Q: What does r2SCAN+rVV10 give for ordered W0.75Mo0.25Se2 in No. 187?
A: The electron effective mass in the ab plane is 0.61 m₀ and the electron effective mass along [001] is 1.3 m₀.

Task: estimate the DFT-r2SCAN result for Ti4PdIn in No. 123.
Answer: Ti-3d N(EF) per eV per Ti atom 0.69, Pd-4d N(EF) per eV per Pd atom 0.20, In-5s N(EF) per eV per In atom 0.011 and In-5p N(EF) per eV per In atom 0.23

Q: What does r2SCAN+rVV10 give for C26H30N4O9 in No. 5?
A: The electron effective mass along b is 5.5 m₀.

Task: estimate the DFT-r2SCAN result for the 151Eu Mössbauer spectrum of CaEuRh2In4 in Amm2.
Answer: Eu isomer shift relative to EuF3 -7.5 mm/s, signed quadrupole coupling constant (QCC) of Eu 12.12 mm/s, EFG Vzz (Eu) 9.64 ×10²¹ V/m² and Eu quadrupolar asymmetry parameter ηQ 0.69

Q: What does DFT-r2SCAN give for Pd8SbAs2 in C2/m?
A: The Pd-4d N(EF) per eV per Pd atom is 0.26, the Sb-5s N(EF) per eV per Sb atom is 0.065, the Sb-5p N(EF) per eV per Sb atom is 0.49, the As-4s N(EF) per eV per As atom is 0.062 and the As-4p N(EF) per eV per As atom is 0.37.

Q: What does r2SCAN+rVV10 shifted to the HSE06 gap give for CaBiS2F in No. 129?
A: The zero-frequency electronic refractive index is 3.33, the high-frequency dielectric constant is 11.1, the optical constant n at 589 nm is 3.80, the birefringence Δn at long wavelengths is 1.100, the birefringence at a wavelength of 589 nm is 1.486 and the direct absorption onset at α = 1 μm⁻¹ is 1.11 eV.

Q: What does DFT-r2SCAN give for V2Mo5 in No. 12?
A: The width of the hyperbolic region is 0.00 eV and the average imaginary part of the interband relative permittivity (800–2500 nm) is 37.

Q: What does r2SCAN+rVV10 give for Ag4Sb3Se8 in R-3m?
A: The ε2 at 3 eV excluding the intraband (Drude) term is 15 and the ε2 at 5 eV excluding the intraband (Drude) term is 8.2.

Task: estimate the DFT-r2SCAN result for ScRh4PdGa2 in P4/mmm.
Answer: heat of formation -0.7 eV/atom

Task: estimate the r2SCAN+U result for Ba2YUO6 in I4/m.
Answer: magnetic moment per atom 0.1 μ_B/atom

Q: What does r2SCAN+U shifted to the HSE06 gap give for BiMnNbO5 in P-1?
A: The direct absorption onset at α = 1 μm⁻¹ is 3.78 eV, the theoretical E_onset − Eg is 0.05 eV, the direct absorption onset at α = 10 μm⁻¹ is 4.27 eV, the linear absorption coefficient (direct transitions, 589 nm) is 0.00 per μm and the theoretical maximum power conversion efficiency of a 0.5 μm thick solar cell from direct absorption is 0.3 %.

Q: What does DFT-r2SCAN give for Na2PdS2 in Cmc21?
A: The VB1–VB2 splitting is 0.01 eV.

Q: What does DFT-r2SCAN give for BaNi3 in No. 194?
A: The EFG Vzz (Ba) is -15.9 ×10²¹ V/m², the Ba quadrupolar asymmetry parameter ηQ is 0.00, the Ba NQCC (absolute value) is 90.8 MHz and the Ba NQR frequency ν_NQR (highest line) is 45.4 MHz.

Q: What does DFT-r2SCAN give for SrLaY2Ru in No. 123?
A: The reflectance dip wavelength is 580 nm and the dip reflectance is 43 %.

Q: What does DFT-r2SCAN give for Ru6Al5As in No. 71?
A: The n(Ru 4d) per atom summed over filled states is 7.6, the occupied Ru 4d band center relative to the Fermi level is -2.26 eV, the n(Al 3p) per atom summed over filled states is 2.0, the occupied Al 3p band center relative to the Fermi level is -3.90 eV, the n(As 4s) per atom summed over filled states is 1.4 and the occupied As 4s band center relative to the Fermi level is -12.83 eV.

Task: estimate the DFT-r2SCAN result for AgAl in No. 11.
Answer: ε2 at 0.5 eV excluding the intraband (Drude) term 62, ε2 at 0.75 eV excluding the intraband (Drude) term 45, ε2 at 1 eV excluding the intraband (Drude) term 40, ε2 at 1.25 eV excluding the intraband (Drude) term 41, ε2 at 1.5 eV excluding the intraband (Drude) term 34 and ε2 at 2 eV excluding the intraband (Drude) term 29